Calculated properties

Ni6Cu2N (space group Fm-3m) by DFT (r2SCAN) → total magnetic moment per atom 0.00 μB per atom